{"compound": "SrNiO3", "space_group": "R-3m", "method": "r2SCAN+U", "net magnetic moment μ [Bohr magnetons per atom]": 0.00}
{"compound": "Na2TlVO4", "space_group": "I-42m", "method": "r2SCAN", "net magnetic moment μ [Bohr magnetons per atom]": 0.00}
{"compound": "Nb2Mo7RuB10", "space_group": "P1", "method": "r2SCAN", "net magnetic moment μ [Bohr magnetons per atom]": 0.00}
{"compound": "ZnBeO2", "space_group": "P41212", "method": "r2SCAN", "net magnetic moment μ [Bohr magnetons per atom]": 0.00}
{"compound": "Ba3HfS3Se4Sn", "space_group": "No. 173", "method": "r2SCAN+rVV10", "net magnetic moment μ [Bohr magnetons per atom]": 0.00}
{"compound": "Ba5MgMo2O15Sc2", "space_group": "No. 194", "method": "HSE06", "net magnetic moment μ [Bohr magnetons per atom]": 0.00}
{"compound": "Li3SrSiO3N", "space_group": "P-1", "method": "r2SCAN", "net magnetic moment μ [Bohr magnetons per atom]": 0.00}
{"compound": "FeO3V", "space_group": "No. 2", "method": "r2SCAN+U", "net magnetic moment μ [Bohr magnetons per atom]": 0.00, "measured": "FeO3V (phase not stated): saturation moment per atom 0.03 μB (4.2 K, at 11 kG, weak net moment, vibrating coil magnetometer)"}